Calculated properties

We ran r2SCAN+rVV10 on P-3m1 MgCl2(0001) on Fm-3m Rb2Se(111) and found that its work of separation is 0.134 J m⁻², its shortest nearest-neighbour distance across the interface is 3.33 Å and its interfacial dipole shift is 0.210 eV.